Computed values

Q: What does PBE0-D3(BJ)/SMD//B3LYP-D4 with no outer waters give for the aqueous conversion of [Fe(C6H5O2)(H2O)4]⁺ (octahedral, quintet, ligand bound by 1 phenolic O and 1 phenolic OH, protonated at coordinated phenolic O) to [Fe(C6H5O2)(H2O)3]⁺ (trigonal bipyramidal, quintet, ligand bound by 1 phenolic O and 1 phenolic OH, protonated at coordinated phenolic O) (balanced by liquid water; ligand, in any protonation state: catecholate) (remark: not checked against measurements)?
A: The ΔG° at 25 °C is 9.0 kJ mol⁻¹.

Task: estimate the PBEsol ΔSCF on HSE06 geometries result for an N atom (bonded to 3 Si at 1.76 to 1.80 Å; 5.1 Å from the defect's centre; 2.9 Å into the amorphous Si3N4 from the other interface) at an N vacancy (charge 0; spin moment 1 μB; 4.2 Å into the amorphous Si3N4 from the interface) in a stack of Si3N4/Si(111) interface (remark: atoms' shifts narrowly missed their lab check; one small model of the interface; the mean of any spin-split line; atoms move off their sites).
Answer: EB(N 1s, with defect) − EB(N 1s, same atom without defect) 2.27 eV

Task: estimate the HSE06-D3(BJ)//r2SCAN+rVV10 result for the reaction Ti(NH3)2* + 4 F* → Ti vacancy + TiF4(NH3)2(g) at a top Ti atom (originally bonded to 4 O and 2 F) on fluorinated anatase TiO2(101), with 10.3 F per nm² (1.16 nm² cell) (remark: not checked against measurements; a state may be metastable).
Answer: energy to desorb the etch product 3.52 eV

Task: estimate the r²SCAN result for Zn-site Au in MgZn3Se4 in P-43m (atomically ordered alloy).
Answer: unpaired electron number in the q = 0 state 1 and unpaired electron number in the q = -1 state 0.0

Task: estimate the ωB97X-D3(BJ) result for the transition state of the gas-phase oxidative addition CuCp + SiH4 → CuH(SiH3)Cp (on the triplet surface).
Answer: breaking Si–H bond length 1.59 Å, Mayer bond order for the Si-H bond being cleaved 0.61, incipient Cu–Si bond distance 2.42 Å, Mayer bond order between the bond-forming Cu and Si atoms 0.72, incipient Cu–H bond distance 1.90 Å and Mayer bond order between the bond-forming Cu and H atoms 0.20

Task: estimate the HISS result for Ge on Zn's site in ZnTe in F-43m (net spin 1 μB at charge +1 and 0 μB at charge 0) (remark: this method missed its lab check).
Answer: charge-state transition level (0/+) referenced to the VBM 1.00 eV and charge-state transition level (0/+) under the CBM 1.63 eV

Task: estimate the PBE0-D3(BJ)/SMD//B3LYP-D4 result for the aqueous cleavage of the Si-N bond of SiF3-N(SiH3)2 (a cluster model of silicon nitride) by water (2 further explicit waters, in pure water, associative path) (remark: this method missed its lab check).
Answer: relative Gibbs energy of intermediate 3 (adduct, 25 °C, separated reactants = 0) 13.6 kJ mol⁻¹, free energy of TS4 (2 hydrogen transfers) relative to the isolated reactants at 25 °C 33.2 kJ mol⁻¹, ΔG_IM4 relative to the sum of the isolated reactants (adduct, T = 25 °C) 8.2 kJ mol⁻¹, relative free energy ΔG of the Si–N bond-breaking transition state TS5 at 25 °C (separated reactants taken as zero) 13.3 kJ mol⁻¹ and Gibbs free energy of the product complex relative to the separated reactants at 25 °C -16.4 kJ mol⁻¹

Task: estimate the r2SCAN+rVV10 result for an O atom (in C3H9NOZr; bonded to H and Zr, and to Zr of the surface) of the adsorbed product of the step (O)2Zr(NEtMe)2* + H2O → (O)2Zr(NEtMe)(OH)* + HNEtMe (earlier: Zr(NEtMe)4 binds at O-H and loses NEtMe as HNEtMe, then the grafted group loses NEtMe as HNEtMe to another O-H) on monoclinic ZrO2(-111) hydroxylated to 4.5 bridged OH groups/nm² (adsorbate coverage of 0.75 per nm²) (remark: the product may have lower forms).
Answer: internuclear distance of the oxygen-hydrogen bond 0.96 Å, internuclear distance of the oxygen-zirconium bond 2.26 Å, O–Zr(surf) bond length 2.21 Å and vertical distance above the highest heavy atom of the adsorbate-free surface 0.9 Å

Q: What does r²SCAN give for Ru substituting for Ti at the coherent interface of C54 TiSi2(001) with O-terminated α-quartz SiO2(0001) (most stable site, one solute atom per 0.59 nm², matched at 1:1 surface cells, rotated by 0.1°, SiO2 strained by -2.9% and -3.4%, with a the shortest axis and c the longest) (remark: an idealized interface, with no sites tried inside the SiO2)?
A: The nearest Si neighbor distance of the Ru solute is 2.38 Å, the nearest O neighbor distance of the Ru solute is 2.58 Å, the nearest Ti neighbor distance of the Ru solute is 3.05 Å, the Bader charge of the Ru solute is -0.76 e and the atomic volume of the Ru solute (Voronoi) is 13.6 Å^3.

Q: What does HSE06 on r2SCAN geometries give for an O atom (bonded to 3 In and 1 Ga; 2.95 Å from the defect) at interstitial H (charge +1; as a hydroxyl; nearest metals In at 2.3 Å, In at 2.5 Å, In at 2.8 Å, In at 2.8 Å and In at 2.8 Å) in a-In-Ga-O (cation ratio In:Ga = 2:1) (remark: such values missed their lab check; a learned potential made the glass)?
A: The ¹⁷O QCC (C_Q) is 3.48 MHz.

Q: What does RPBE//rev-vdW-DF2 give for the HI* → H* + I* elementary step on the (112) facet of tetragonal MoSi2 (Si termination, 6.5 I/nm² precoverage) (in-plane cell area 1.24 nm²) (remark: the surface itself rearranges; the layer has a lower arrangement that the search missed)?
A: The barrier height from the adsorbed reactant to the transition state is 1.01 eV.

Task: estimate the PBEsol on HSE06 geometries result for a complex of Hf-site Sc and Zr-site Al in HfZrO4 (HZO) in Pc (polar orthorhombic phase, Hf and Zr in alternate (001) planes, charge -1, spin 1/2, about C1 symmetry, nucleus: Al with 6 O at 1.92 to 2.00 Å, part of the defect, 1.94 Å from the atom with the most spin) (remark: this charge is never the stable one).
Answer: e²qQ/h of ²⁷Al 3.12 MHz and N↑ − N↓ in the atom's Voronoi cell -0.007 electrons

Q: What does ωB97M-V//ωB97X-D3(BJ) give for the gas-phase ligand exchange MoBr4 + SiH3N(CH3)2 → Mo(N(CH3)2)Br3 + SiH3Br (remark: not checked against measurements)?
A: The reaction enthalpy ΔHr (298 K) is -26.7 kJ mol⁻¹, the ΔrG(100 °C, 1 bar) is -28.8 kJ mol⁻¹, the ΔrG(200 °C, 1 bar) is -29.4 kJ mol⁻¹, the ΔrG(300 °C, 1 bar) is -30.1 kJ mol⁻¹ and the ΔrG(400 °C, 1 bar) is -30.8 kJ mol⁻¹.

Q: What does HSE06 give for Si on C's site next to interstitial O in 4H-SiC in P63mc (in its lowest form at each charge) (remark: its two charges lie on unlike sites or axes; not checked against measurements)?
A: The charge-state transition level (0/2+) referenced to the VBM is 1.37 eV, the ∂(ε(+2/0) − E_VBM)/∂P is 18 meV/GPa and the pressure coefficient of the energy separation from the (+2/0) level up to the CBM is -15 meV/GPa.

Q: What does RPBE//r2SCAN+rVV10 give for the etch reaction InF3(s) + 2 N2H4(g) → InF3(N2H4)2(g) of periodic bulk crystal of InF3 in R-3c (remark: only r2SCAN+rVV10 has a lab check's verdict)?
A: The overall reaction energy per atom removed is -0.06 eV.

Q: What does r²SCAN give for an In atom (neighbours O at 2.15, 2.16, 2.26, 2.26, 2.29 and 2.35 Å; nearest metal In at 3.12 Å) in amorphous In-Zn oxide (In:Zn = 2:1) (defect-free, quenched sample 5) (remark: not checked against measurements; a learned potential made the glass)?
A: The In 1s binding energy shift in the initial-state approximation, relative to the In mean in the pristine film is 0.20 eV.